Computed values

When Sr5CaNb2O8 (I4/mmm) is calculated with DFT-PBE, the N(E) within ~0.4 eV of EF is 0.462 states/eV per atom.
When the (1 0 0) facet of Ta2Se (P4/nmm) (thickness t = 5.0 Å) is calculated with DFT (r2SCAN), the work function Φ is 3.8 eV.